PBE gives Cs2CuAlI6 (space group P4/mmm) a volume of 39.2 Å³ per atom.
PBEsol predicts that Al2SiGeO7 (space group Cm) has an electron effective mass of 0.44 electron masses.
CHGNet 0.3.0 (machine-learned potential) predicts that ordered Mg$_{0.5}$Zn$_{0.5}$O (space group R$\bar{3}$m) (+1% (0001) biaxial strain) has a volume of 10.0 Å³ per atom.
PBE gives HfTi$_{2}$GeO$_{8}$ (space group Pmmm) a volume of 11.0 Å³ per atom.
r²SCAN gives In$_{2}$GaAlS$_{5}$O (space group Cm) a shortest distance from S to its first shell of neighbours of 2.253 Å and a longest distance from S to its first shell of neighbours of 2.796 Å.
PET-MAD-S 1.6 (machine-learned potential) predicts that ordered Hg$_{0.5}$Zn$_{0.5}$S$_{0.5}$Te$_{0.5}$ (space group R3m) has a shear modulus (Hill average) of 19.26 GPa, a Young's modulus (Hill average) of 51.24 GPa, an elastic constant C11 of 81.89 GPa, an elastic constant C12 of 36.78 GPa, an elastic constant C13 of 30.73 GPa and an elastic constant C33 of 93.04 GPa.
PBEsol gives MoGe2 (space group Pnma) a formation energy of -0.25 eV per atom.
PW91 gives cesium silver tantalum sulfide (Cs$_{2}$AgTaS$_{4}$) (space group Fddd) (uniaxial strain ∥ [100]: +3%) a calculated smallest direct gap of 2.744 eV.